Computed values

Fe<sub>5</sub>Pt<sub>4</sub>Ni<sub>7</sub> (Pmmm), Al-on-Fe substitution (site 2 of 3), 10% Al by r2SCAN+rVV10 => near-Fermi-level density of states (DOS, window half-width ≈ 0.4 eV) 0.610 states/eV per atom, spin polarisation of the electronic states near the Fermi level -59.15 %, net magnetic moment of the simulation cell (spin only) 42.37 μ_B, largest local magnetic moment (spin contribution) 3.365 μ_B
Hf<sub>4</sub>CN<sub>3</sub> (C2/m), neutral missing N atom (site 4 of 4), 48-atom cell by vdW-DF3-opt2 => near-Fermi-level density of states (DOS, window half-width ≈ 0.4 eV) 0.264 states/eV per atom
2H-niobium disulfide, Re-on-Nb substitution, 12.5% Re by rev-vdW-DF2 => near-Fermi-level density of states (DOS, window half-width ≈ 0.4 eV) 0.555 states/eV per atom
Mg3In2Sn3 (P-1), Ga substituting for In, 1 in 8 by BEEF-vdW => near-Fermi-level density of states (DOS, window half-width ≈ 0.4 eV) 0.438 states/eV per atom
Sc6Ru5Sn (C2/m), W substituting for Sc (9-fold site), 1 in 12 by r2SCAN+SOC => near-Fermi-level density of states (DOS, window half-width ≈ 0.4 eV) 0.395 states/eV per atom
Pt<sub>3</sub>Pd<sub>2</sub>Zn<sub>4</sub> (P-3m1) by TM => near-Fermi-level density of states (DOS, window half-width ≈ 0.4 eV) 0.314 states/eV per atom
Mo<sub>2</sub>WPt<sub>6</sub>Cu<sub>3</sub> (Cmmm) by HSE06 => near-Fermi-level density of states (DOS, window half-width ≈ 0.4 eV) 0.408 states/eV per atom
Fe2Al3Si (Fd-3m), Tl substituting for Al, 1 in 12 by r2SCAN+rVV10 => near-Fermi-level density of states (DOS, window half-width ≈ 0.4 eV) 0.536 states/eV per atom
Zr4AuGa (P4/mcc), neutral Zr vacancy, 24-atom cell by HSE06 => near-Fermi-level density of states (DOS, window half-width ≈ 0.4 eV) 0.828 states/eV per atom
LaAg<sub>2</sub>Sn<sub>2</sub> (P4/nmm), In-on-Sn substitution (4-fold site), 25% In by BEEF-vdW => near-Fermi-level density of states (DOS, window half-width ≈ 0.4 eV) 0.458 states/eV per atom
A15 Ta<sub>3</sub>Sn, Ca-on-Sn substitution, 1 in 8 by HSE06 => near-Fermi-level density of states (DOS, window half-width ≈ 0.4 eV) 0.705 states/eV per atom
Ni6ZnAl8 (R-3) by HSE06 (remark: doubtful) => near-Fermi-level density of states (DOS, window half-width ≈ 0.4 eV) 0.264 states/eV per atom